At the RPBE level, Ag at the Σ13 (31-40)[0001] symmetric tilt grain boundary in hcp Ru (one solute atom per 0.83 nm²) (remark: only its sign in r2SCAN was checked against measurements; the host has moments that may be an artifact) shows a solute-induced change in the work of separation per solute atom in the Rice-Wang model, solute staying where cleavage leaves it (negative = embrittling) of -0.89 eV. At the DD-r2SCAN level, interstitial C in diamond cubic Si (space group Fd-3m) (net spin 1 μB at charge +1 and 0 μB at charge 0) (remark: such values missed their lab check) shows a vertical emission energy for radiative electron capture at charge state +1 of 0.72 eV, a vertical absorption energy for exciting an electron from the defect at charge 0 to the conduction band of 0.92 eV, an E_em for hole capture at q = 0 (vertical, if radiative) of 0.23 eV and a vertical optical ionization energy, hole to the valence band, initial charge state +1 of 0.43 eV. According to r2SCAN-D4/SMD//B3LYP-D4, Si–N bond cleavage in the silicon nitride cluster model Si(NH2)(OH)2-NHSiH3 by HF with HCl in aqueous solution (extra explicit H2O: 3, etchant: 1 mol/L, preassociated, mechanism: associative) (remark: this method missed its lab check; probably overstates the barrier, as another protonated group would leave first; rough, as its top isn't a saddle; ωB97M-V's Si-N barriers are far below those from measured etch rates) has a Gibbs free energy of activation ΔG‡ at 25 °C for the greatest climb from the reactants or any previously reached minimum of 19.3 kJ mol⁻¹ and a lg(k/s⁻¹) per bond from Eyring theory at 25 °C and c(preassociated etchant) = 1 mol/L of 9.4. At the LDA level, antipolar orthorhombic (Pbca) Hf0.5Zr0.5O2 doped with 12.5 cat.% Y, charge-compensated by oxygen vacancies on 3.12% of the O sites (ε_xx = ε_yy = +2% referred to the polar phase's (001) plane, this phase's own lowest-energy orientation, one SQS realization, Hf14Zr14Y4O62) (remark: not checked against measurements) shows a shortest cell edge in the pseudocubic setting of 4.952 Å, an intermediate pseudo-cubic cell parameter of 5.137 Å and a largest of the three pseudocubic cell lengths of 5.299 Å. According to RPBE + transition-state theory with a kT/h prefactor, a near-interface dangling-bond defect on a Si atom bonded to two other Si atoms and one O, in Al-doped HfO2/SiO2 on (001) silicon (0.4 Å into the Si from interface 4, the lower (001) face of Si against SiO2, total charge 0, reaction: Si• + H2 → Si-H + H) (remark: one path at one site in one model; the released atom ends up bonded, not free; an end point may not be fully relaxed; more than one step, with one saddle converged; the path dips below its start; the reactants have a lower arrangement; the same calculation in HSE06 missed its lab check) has a log₁₀ of the forward reaction rate (s⁻¹) including zero-point energy at 125 °C of 4.1 and a log₁₀ of the forward reaction rate (s⁻¹) including zero-point energy at 400 °C of 7.9. At the HSE06 level, Cu on Si's site in 3C-SiC (space group F-43m) (net spin 2 μB at charge -1 and 1 μB at charge -2) (remark: the spin is unsure; from an extrapolated curve; such barriers missed their lab check, and real ones can be far lower) shows a classical barrier to electron trapping by the defect in charge state -1, from configuration-coordinate curves of 0.00 eV. At the r2SCAN+rVV10 level, SiH2Cl2 on the hydrogen-terminated diamond (111) surface (one H per top-layer C atom) (adsorbed as the whole molecule, 1.14 per square nanometre) shows a net Bader charge of the adsorbate of -0.01 e and an adsorption-induced vacuum level shift of -0.15 eV. According to PBEsol on HSE06 geometries, W on Ga's site in wurtzite GaN (space group P63mc) (charge +1, spin 1, about C3v symmetry, nucleus: Ga with 4 N at 1.93 to 1.99 Å, 3.16 Å from the atom with the most spin, mean of 3 alike) (remark: the isotropic part lacks core polarization) has a gallium-69 contact hyperfine constant of 81.3 MHz and a b(⁶⁹Ga) (axial hf term, A∥ = a + 2b) of 2.84 MHz. At the ωB97M-V/SMD//B3LYP-D4 level, the aqueous oxidation of the Si-H bond of Si-H on the dimer of a nine-atom cage cut from Si(100) and capped with H (a cluster model of silicon) by ClO⁻ (3 further explicit waters, etchant at 1 mol/L, multistep oxidation) (remark: this method missed its lab check) shows an electronic energy of the pre-reaction complex with respect to the separated reactants of -26.5 kJ mol⁻¹, an electronic energy of TS1 (Si–O bond formation) relative to the isolated reactants of -20.1 kJ mol⁻¹, an electronic energy ΔE of the addition intermediate referenced to the free reactants of -19.6 kJ mol⁻¹, an electronic energy of the second transition state relative to the separated reactants (H-O forms, Si-H breaks and O-Cl breaks) of 28.0 kJ/mol and a ΔE_elec of the product complex vs. separated reactants of -438.4 kJ mol⁻¹. At the PBEsol on HSE06 geometries level, a Co substitutional on In in cubic indium oxide (charge -1, spin 3/2, on the In site with 6 O at a mean 2.19 Å, about C2 symmetry, nucleus: Co with 6 O at 2.09 to 2.24 Å, part of the defect and with the most spin) (remark: not checked against measurements) shows a C_Q(⁵⁹Co) of 51.6 MHz. According to DD-PBE0 on HSE06 geometries, a defect pair of a C substitutional on O and a Ge substitutional on Zr in monoclinic zirconia (space group #14) (charge -1, spin 1/2, on the O site with 4 Zr at a mean 2.21 Å, about C1 symmetry, nucleus: Ge with 3 O at 1.81 to 1.87 Å and 1 C at 1.91 Å, part of the defect, 1.91 Å from the atom with the most spin) (remark: this charge is never the stable one; the isotropic part lacks core polarization) has an isotropic hyperfine coupling A_iso of the ⁷³Ge nucleus of 30.2 MHz and a b(⁷³Ge) (hyperfine tensor with A∥ = a + 2b) of -0.69 MHz. According to HISS, gallium substituting for hafnium near the interface of amorphous HfO2 on amorphous InGa3Zn2O8 (interface 1, depth 6.1 Å into a-HfO2, 7 oxygen neighbors) (remark: one site in one model; a metastable level in HSE06; includes a wider rearrangement of the stack; involves a charge at which the stack's own anions bond to each other; the same calculation in HSE06 missed its lab check) has a thermodynamic transition level ε(+1/0) relative to the valence band maximum of amorphous InGa3Zn2O8 of 2.59 eV. According to RPBE//rev-vdW-DF2, the reaction Al(CH3)2* → Al(CH3)* + CH3* on Al-terminated NiAl(100) (remark: this method puts whole depositions too far uphill) has a Δ_rE for separately adsorbed species of -0.97 eV. At the PBEsol on HSE06 geometries level, F on O's site next to interstitial H in ZrSiO4 (space group I41/amd) (charge -1, spin 1/2, about C1 symmetry, nucleus: Zr with 7 O at 2.19 to 2.35 Å and 1 F at 2.30 Å, with the most spin) (remark: hardly checked against measurements for such a metal; the orbital term is left out, and may be large; the isotropic part lacks core polarization) shows a Zr-91 spin-dipolar hyperfine constant A_dip (A∥ = A_iso + 2A_dip) of 17.6 MHz. According to HSE06, Ca on Ga's site in β-Ga2O3 (space group C2/m) (charge 0, spin 1/2, on the Ga site with 6 O at a mean 2.00 Å, about C1 symmetry, nucleus: Ga with 6 O at 1.93 to 2.08 Å, 3.51 Å from the atom with the most spin) (remark: the isotropic part lacks core polarization) has a smallest-magnitude principal value of the ⁶⁹Ga hyperfine tensor of -6.19 MHz, a ⁶⁹Ga principal hyperfine coupling constant (second largest in magnitude) of -7.38 MHz and a ⁶⁹Ga principal hyperfine coupling constant (largest in magnitude) of -7.51 MHz. At the ωB97M-V//ωB97X-D3(BJ) level, gaseous W(CO)4(thf) (name: tetracarbonyl(tetrahydrofuran)tungsten) shows a r_rms of the extra electron's orbital in the relaxed anion of 2.2 Å. At the LAK on r2SCAN geometries level, an O atom (bonded to 1 Ga and 2 Zn; 3.83 Å from the defect) at an O vacancy with one H 3.8 Å away (charge -1; as H on metal; the missing O was bonded to 2 Ga and 1 Zn; the metals nearest to the vacant site are Zn at 1.7 Å, Ga at 1.8 Å, Zn at 2.1 Å, Zn at 2.4 Å and Zn at 2.8 Å) in amorphous Ga-Zn oxide (Ga:Zn = 1:2) (remark: such values missed their lab check; a learned potential made the glass; metals trap two of the electrons, and in HSE06 such forms are almost never as stable as charge +1) shows an electric quadrupole coupling constant C_Q of the O-17 nucleus of -2.32 MHz. According to r2SCAN+rVV10, one Br atom on free-standing monolayer 1H-MoS2 with two S vacancies, one in each face and as close as they can be (at the transition state for passing through) (remark: bonds of the sheet break open; new bonds form within the sheet) has a highest harmonic vibrational frequency of the guest (sheet fixed) of 262 1/cm and a harmonic frequency of the adsorbate's 2nd highest mode (frozen substrate) of 249 1/cm. According to LAK on r2SCAN geometries, an O atom (bonded to 3 Ga; 3.37 Å from the defect) at an O vacancy holding one H (charge +1; as H on metal; the missing O was bonded to 2 Ga and 1 Zn; nearest metals Ga at 1.8 Å, Ga at 1.9 Å, Zn at 2.6 Å, Zn at 2.9 Å and Ga at 3.3 Å) in a-GaZnO (Ga:Zn = 1:1) (remark: such values missed their lab check; a learned potential made the glass) has an electric quadrupole coupling constant C_Q of the O-17 nucleus of 5.09 MHz. According to r2SCAN+rVV10, Na on Hf's site in 1T-HfS2 (space group P-3m1) has a number of unpaired electrons per defect of charge +1 of 0.0, a number of unpaired electrons per defect of charge -2 of 1 and a number of unpaired electrons per defect of charge -3 of 0.0. According to HSE06-D3(BJ)//r2SCAN+rVV10, the reaction Sn-O-H* + InMe3 → Sn-O-InMe2* + CH4 (next cycle's ligand exchange; following O-H* + SnCl4 → O-SnCl3* + HCl and then O-SnCl3* + H2O → O-SnCl2(OH)* + HCl and then O-SnCl2(OH)* + H2O → O-SnCl(OH)2* + HCl and then O-SnCl(OH)2* + H2O → O-Sn(OH)3* + HCl; the grafted Sn is bonded to one O and one OH of the surface) on α-cristobalite SiO2(101) with 4.9 single silanols per nm² (1.63 nm² cell) (remark: not checked against measurements; the starting surface has a lower form) has an adsorption energy prior to reaction (negative values indicate binding) of -0.98 eV. At the r2SCAN level, a Ga atom (bonded to 4 O at 1.84 to 1.87 Å) in a-GaZnO (Ga:Zn = 5:1) (quenched structure 8, no defects) (remark: such values missed their lab check; a learned potential made the glass) shows a ⁷¹Ga quadrupole coupling constant (C_Q) of 16.2 MHz and an asymmetry parameter η of the electric field gradient tensor of 0.35. According to r2SCAN with a full core hole, an O atom (neighbours Ga at 1.89 Å (which has 4 O), Zn at 1.96 Å (4 O), Zn at 2.07 Å (4 O), In at 2.38 Å (3 O); 3.18 Å from the defect) at an O vacancy (charge 0; the missing O was bonded to 2 In and 2 Zn; nearest metals In at 1.6 Å, Zn at 1.8 Å, In at 2.3 Å, Zn at 2.5 Å and Zn at 3.4 Å) in amorphous oxide with a metal composition of In:Ga:Zn = 2:1:3 (broadening = 1 eV, energy calibrated to expt. ZnO peak) (remark: not checked against measurements; a learned potential made the glass) has an absolute height of the 1st of 3 peaks in the oxygen K-edge absorption spectrum of 1.15 Mb, a maximum cross-section σ_max of O K-edge absorption peak 2 of 3 of 0.63 Mb and an O K-edge XANES peak cross-section (peak 3 of 3) of 0.43 Mb. According to r2SCAN+rVV10 + transition-state theory with a kT/h prefactor, a Ga dangling bond (backed by three N) near the interface of SiO2 on the polar faces of GaN (0.7 Å into the GaN from interface 1, the Ga face, (0001), of GaN against SiO2, total charge 0, reaction: among the atoms of Ga-H + NH3, a step that breaks Ga-H and N-H and forms Ga-N and H-H) (remark: one path at one site in one model; a more direct path may be much lower; not checked against measurements) has a log₁₀ of the forward reaction rate (s⁻¹) including zero-point energy at 125 °C of -5.4, a log₁₀ of the forward reaction rate (s⁻¹) including zero-point energy at 400 °C of 2.3, a log10(k_reverse [s⁻¹]) at 125 °C, incl. ZPE of 8.3 and a log10(k_reverse [s⁻¹]) at 400 °C, incl. ZPE of 10.4. According to optB88-vdW//rev-vdW-DF2, the reaction Pt(CH3)2(CO)2* → Pt(CH3)(CO)2* + CH3* on Si-terminated PtSi(011) (axes b < a < c) precovered with 17.7 Pt per nm² (surface cell area 1.58 nm²) (remark: the same calculation in rev-vdW-DF2 missed its lab check on clean surfaces' barriers) has an E_TS relative to the gas-phase reactant of -1.99 eV. According to HSE06, a defect pair of a N substitutional on O and a N substitutional on O in monoclinic hafnium oxide (space group #14) (O sites with 3 Hf ligands, mean bond length 2.08 Å, and 3 Hf ligands, mean bond length 2.08 Å, net spin moment 1 μB when the charge is +3 and 2 μB when it is +2, metastable geometry at charge +2) (remark: it has rearranged away from the named sites) has a generalised configuration coordinate offset ΔQ between the +3 and +2 charge states of 2.95 amu^½ Å and a peak atomic displacement for the +3/+2 charge-state pair of 0.34 Å. According to r2SCAN+rVV10//rev-vdW-DF2, HCHO(a) → HCO(a) + H(a) on the Mo(110) surface with a preadsorbed bromine density of 6.2 atoms/nm² (surface cell area 1.12 nm²) (remark: not checked against measurements) has a Δ_rE for separately adsorbed species of -0.83 eV. At the optB88-vdW//rev-vdW-DF2 level, the reaction Mo(CH3NCH2)(N(CH3)2)* → Mo(N(CH3)2)* + CH3NCH2* on Si-terminated Mo3Si(110) precovered with 14.8 Si per nm² (surface cell area 1.35 nm²) (remark: the same calculation in rev-vdW-DF2 missed its lab check on clean surfaces' barriers; the surface itself rearranges; the layer has a lower arrangement that the search missed; the saddle has no imaginary mode on a rigid slab) shows a reaction barrier measured from the adsorbed reactant of 0.63 eV and an E_TS − E(separately adsorbed products) of 1.64 eV. According to r2SCAN with half a core hole, an O atom (neighbours Ga at 1.85 Å (which has 4 O), Ga at 1.94 Å (5 O), In at 2.20 Å (6 O)) in amorphous In-Ga-Zn oxide (In:Ga:Zn = 1:2:1) (defect-free, quenched sample 6, 1 eV broadening, energy scale calibrated to ZnO's measured peak) (remark: not checked against measurements; a learned potential made the glass) has an absolute height of the 1st of 3 peaks in the oxygen K-edge absorption spectrum of 1.22 Mb, a maximum cross-section σ_max of O K-edge absorption peak 2 of 3 of 0.84 Mb and an O K-edge XANES peak cross-section (peak 3 of 3) of 0.78 Mb. According to PBEsol on HSE06 geometries, Ca on Sn's site in rutile SnO2 (space group P42/mnm) (charge 0, spin 1, about C2v symmetry, nucleus: Sn with 6 O at 2.00 to 2.13 Å, 2.13 Å from the atom with the most spin, mean of 2 alike) has a net spin within the atom's Voronoi cell of -0.006 electrons. At the HSE06 on r2SCAN geometries level, an In atom (bonded to 5 O at 2.09 to 2.39 Å) in a-InZnO (In:Zn = 5:1) (quenched structure 3, no defects) (remark: such values missed their lab check, which had only other elements; a learned potential made the glass) shows a ¹¹⁵In quadrupolar coupling constant C_Q of -103 MHz. At the r2SCAN level, a defect pair of H at an interstitial site and H at an interstitial site in ordered Hf0.5Zr0.5O2 (space group #7) (polar orthorhombic phase, Hf and Zr in alternate (001) planes, charge -2, C1 symmetry, local vibrational mode: the 2nd highest of 6) shows a harmonic wavenumber of 1576 1/cm, a harmonic vibrational frequency (96-site supercell, single k-point) of 1577 1/cm and a harmonic LVM frequency ω after D substitution of both H atoms in the defect of 1124 1/cm.